Task: estimate the DFT-LDA result for the (101) surface of K2OsO2Cl4 (space group I4/mmm) (16.3 Å film).
Answer: ionisation energy 6.04 eV

Task: estimate the GGA-PBEsol result for a (10-10) slab of cesium magnesium triiodide (CsMgI₃) (space group No. 194) (film thickness 14.1 Å).
Answer: ionisation energy 5.30 eV

Q: What does TM give for a (100) thin film of K₂NaNbSe₄ (~12 Å thick, indexed on the ordered crystal's axes)?
A: The ionisation energy is 5.64 eV.

Q: What does r²SCAN give for the (010) surface of NaNiO2 (space group P21/c) (9.0 Å film)?
A: The ionisation energy is 4.18 eV.